Simulation summary

O dangling bond (backed by one Al) with added H near the interface of amorphous Al2O3 on monolayer WSe2, depth in a-Al2O3 = 1.0 Å, relative to interface 2 | r2SCAN+rVV10 (remark: one site in one model; a nearby site is lower; a lower state of another sort isn't counted; includes a wider rearrangement of the stack; the defect moves or rebonds away from this site; a lower structure may be missing; not checked against measurements) | atomic H binding energy (positive if bound), E_F at the VBM of single-layer WSe2 4.55 eV | E_b relative to an isolated H atom (positive if bound), E_F at midgap of monolayer WSe2 3.84 eV | binding energy relative to a free H atom, positive if bound, Fermi level at the conduction-band bottom of 1L WSe2 3.14 eV
P on Si's site with added H near the interface of HfO2/SiO2 on Si(001), 2.1 Å deep in Si, interface 1, top SiO2/Si(001) interface | hybrid DFT (HSE06) (remark: one site in one model; includes a wider rearrangement of the stack; not checked against measurements) | H binding energy at fixed charge state q = +1 (free-atom reference, positive = bound) 0.87 eV | H binding energy at fixed charge state q = 0 (free-atom reference, positive = bound) 3.02 eV | dissociation energy to release a free H atom with the Fermi level at the VBM of Si (positive if bound) 2.37 eV | dissociation energy to release a free H atom with the Fermi level at midgap of Si (positive if bound) 2.93 eV | energy required to remove H as a free atom with E_F at the bottom of the Si conduction band 3.02 eV
oxygen-vacancy–hydrogen complex near the interface of an amorphous HfO2 film on amorphous SiO2, depth in a-HfO2 = 5.5 Å, relative to interface 1 | DFT (r2SCAN) (remark: one site in one model; not checked against measurements) | H binding energy at fixed charge state q = +1 (free-atom reference, positive = bound) 3.74 eV | binding energy with respect to atomic H (positive = exothermic binding) at E_F = E_C of amorphous HfO2 2.91 eV
O dangling bond (backed by one Hf) with added H near the interface of amorphous HfO2 on monolayer WSe2, depth in a-HfO2 = 1.3 Å, relative to interface 1 | HISS (remark: one site in one model; includes a wider rearrangement of the stack; the defect moves or rebonds away from this site; a lower structure may be missing; not checked against measurements) | atomic H binding energy (positive if bound), E_F at the VBM of single-layer WSe2 5.08 eV
near-interface C_O with added H in a-SiO2/a-InGaZnO4 (model 2), depth in a-InGaZnO4 = 6.6 Å, relative to interface 1 | HISS (remark: one site in one model; includes a wider rearrangement of the stack; an unsure charge correction; the passivant doesn't stay bonded at the defect; its depth differs with its charge; not checked against measurements) | hydrogen binding energy (positive when bound, relative to the free atom) for E_F at the top of the valence band of amorphous InGaZnO4 5.98 eV | binding energy with respect to atomic H (positive = exothermic binding) at E_F = E_V + E_g/2 of amorphous InGaZnO4 4.21 eV
C on N's site with added H near the interface of SiO2 on the polar faces of GaN, in the GaN, 3.9 Å away from interface 1 with SiO2, gallium face (0001) | HISS (remark: one site in one model; not checked against measurements) | H binding energy at fixed charge state q = +1 (free-atom reference, positive = bound) 3.30 eV | H binding energy at fixed charge state q = 0 (free-atom reference, positive = bound) 3.45 eV | binding energy of H in the p-type limit (E_F at the GaN VBM, free-atom reference, positive if bound) 3.30 eV | H removal energy referenced to the free atom at E_F = (E_c + E_v)/2 of GaN (positive if bound) 2.61 eV | energy cost of removing the bound H as a free atom with E_F at the conduction band edge of GaN 0.58 eV
an O vacancy with added H near the interface of Al2O3 on GaN(0001), 2.7 Å into the amorphous Al2O3 from interface 1, the Ga face, (0001), of GaN against Al2O3 | HISS (remark: one site in one model; includes a wider rearrangement of the stack; a lower structure may be missing; the passivant doesn't stay bonded at the defect; its depth differs with its charge; not checked against measurements) | binding energy of H in the p-type limit (E_F at the GaN VBM, free-atom reference, positive if bound) 3.81 eV | H removal energy referenced to the free atom at E_F = (E_c + E_v)/2 of GaN (positive if bound) 1.78 eV
C dangling bond (backed by three Si, a C adatom on the hollow site) with added H near the interface of SiO2 on the polar faces of 4H-SiC (model 3), 0.4 Å inside the amorphous SiO2 layer from interface 1, which it forms with the Si face ((0001)) of 4H-SiC | DFT (r2SCAN) (remark: one site in one model; a lower structure may be missing; the same calculation in HSE06 missed its lab check) | H binding energy at fixed charge state q = 0 (free-atom reference, positive = bound) 4.67 eV | H binding energy at fixed charge state q = -1 (free-atom reference, positive = bound) 3.41 eV | energy gained on binding a free H atom with the Fermi level at the top of the 4H-SiC valence band 4.67 eV | energy released on binding a free H atom with the Fermi level in the middle of the 4H-SiC band gap 4.67 eV | E_b vs. free H atom (E_F = E_c of 4H-SiC, > 0 if bound) 3.78 eV
Ti on Ga's site with added H near the interface of amorphous Al2O3 on β-Ga2O3(-201), 2.3 Å into β-Ga2O3 from interface 1 | HISS (remark: one site in one model; its depth differs with its charge; not checked against measurements) | H binding energy at fixed charge state q = +1 (free-atom reference, positive = bound) 2.38 eV | H binding energy at fixed charge state q = 0 (free-atom reference, positive = bound) 0.10 eV | binding energy (positive if bound) relative to a free H atom (Fermi level at the VBM of β-Ga2O3) 5.95 eV | binding energy (positive if bound) relative to a free H atom (Fermi level at mid-gap of β-Ga2O3) 3.28 eV | binding energy (positive if bound) relative to a free H atom (Fermi level at the CBM of β-Ga2O3) 1.14 eV
N-vacancy center plus extra H in the near-interface region of the Si3N4/Si(001) structure, depth in a-Si3N4 = 3.7 Å, relative to interface 1 | DFT (r2SCAN) (remark: one site in one model; the passivant doesn't stay bonded at the defect; its depth differs with its charge; not checked against measurements) | H binding energy at fixed charge state q = +1 (free-atom reference, positive = bound) 2.32 eV
Si dangling bond (backed by one Ge, one O and one Si) with added H near the interface of SiO2 on Si0.5Ge0.5(001) strained to Si, 0.7 Å from interface 2 on the Si0.5Ge0.5 side | DFT (r2SCAN) (remark: one site in one model; a lower structure may be missing; the same calculation in HSE06 missed its lab check) | H binding energy at fixed charge state q = 0 (free-atom reference, positive = bound) 3.35 eV | binding energy of H in the p-type limit (E_F at the Si0.5Ge0.5 VBM, free-atom reference, positive if bound) 3.35 eV | H removal energy referenced to the free atom at E_F = (E_c + E_v)/2 of Si0.5Ge0.5 (positive if bound) 3.35 eV | energy cost of removing the bound H as a free atom with E_F at the conduction band edge of Si0.5Ge0.5 3.35 eV
an In dangling bond (backed by two P and one O) with added H near the interface of HfO2 on In-terminated InP(001), 1.0 Å into the InP from interface 2, the lower cation-terminated (001) face of InP against HfO2 | hybrid DFT (HSE06) (remark: one site in one model; a lower structure may be missing; a form with H as a separate proton is probably lower; not checked against measurements) | binding energy of H in the p-type limit (E_F at the InP VBM, free-atom reference, positive if bound) 0.52 eV
Ca on Ga's site with added H near the interface of Si3N4 on the polar faces of GaN, in the GaN, 3.0 Å away from interface 1 with Si3N4, gallium face (0001) | hybrid DFT (HSE06) (remark: one site in one model; its depth differs with its charge; not checked against measurements) | H binding energy at fixed charge state q = 0 (free-atom reference, positive = bound) 4.64 eV | binding energy of H in the p-type limit (E_F at the GaN VBM, free-atom reference, positive if bound) 4.64 eV | H removal energy referenced to the free atom at E_F = (E_c + E_v)/2 of GaN (positive if bound) 3.72 eV | energy cost of removing the bound H as a free atom with E_F at the conduction band edge of GaN 2.11 eV
an N vacancy with added H near the interface of Al2SiO5 on GaN(0001), 0.8 Å into the GaN from interface 2, the N face, (000-1), of GaN against Al2SiO5 | HISS (remark: one site in one model; includes a wider rearrangement of the stack; the passivant doesn't stay bonded at the defect; its depth differs with its charge; not checked against measurements) | H binding energy at fixed charge state q = +2 (free-atom reference, positive = bound) 3.68 eV | binding energy of H in the p-type limit (E_F at the GaN VBM, free-atom reference, positive if bound) 4.37 eV | H removal energy referenced to the free atom at E_F = (E_c + E_v)/2 of GaN (positive if bound) 2.74 eV
Pt on Si's site with added H near the interface of HfO2/SiO2 on Si0.75Ge0.25(001) strained to Si, 3.1 Å into the Si0.75Ge0.25 from interface 1, the upper (001) face of Si0.75Ge0.25 against SiO2 | HISS (remark: one site in one model; not checked against measurements) | H binding energy at fixed charge state q = 0 (free-atom reference, positive = bound) 2.27 eV | H binding energy at fixed charge state q = -1 (free-atom reference, positive = bound) 2.57 eV | H binding energy at fixed charge state q = -2 (free-atom reference, positive = bound) 2.36 eV | binding energy of H in the p-type limit (E_F at the Si0.75Ge0.25 VBM, free-atom reference, positive if bound) 2.33 eV | H removal energy referenced to the free atom at E_F = (E_c + E_v)/2 of Si0.75Ge0.25 (positive if bound) 2.47 eV | energy cost of removing the bound H as a free atom with E_F at the conduction band edge of Si0.75Ge0.25 2.57 eV
Ge on Ga's site with added H near the interface of Al2O3 on cation-terminated In0.5Ga0.5As(001), 3.6 Å into In0.5Ga0.5As from interface 1 (cation-terminated top (001) face of In0.5Ga0.5As, in contact with Al2O3) | DFT (r2SCAN) (remark: one site in one model; the passivant doesn't stay bonded at the defect; includes a wider rearrangement of the stack; not checked against measurements) | binding energy of H in the p-type limit (E_F at the In0.5Ga0.5As VBM, free-atom reference, positive if bound) 1.72 eV | H removal energy referenced to the free atom at E_F = (E_c + E_v)/2 of In0.5Ga0.5As (positive if bound) 1.63 eV | energy cost of removing the bound H as a free atom with E_F at the conduction band edge of In0.5Ga0.5As 1.53 eV